Calculated properties

amorphous SiO2 with 4.1 OH per nm², reaction O-H* + Si(nPr)(OMe)3 → O-Si(nPr)(OMe)2* + MeOH (first ligand exchange), 1.45 nm² cell | r²SCAN+rVV10 (remark: this method missed its lab check on barriers; one patch of a glass that a learned potential made) | activation barrier relative to the adsorbed state 1.41 eV | energy of the transition state above the separated reactants -0.01 eV | backward barrier from the adsorbed products 1.41 eV | overall energy barrier including desorption (largest rise from any state to a later one) 1.41 eV